* Sr3Al2P4 (#15), P vacancy, 8f site, fractional coordinates 0.16, 0.08, 0.58: DD-RSH-CAM (+2/+3) triple donor level above the valence band 0.40 eV, (+2/+3) triple donor level below the conduction band 1.78 eV, (+1/+2) double donor level above the valence band 0.57 eV, (+1/+2) double donor level below the conduction band 1.61 eV, (0/+1) donor level above the valence band 1.60 eV, (0/+1) donor level below the conduction band 0.57 eV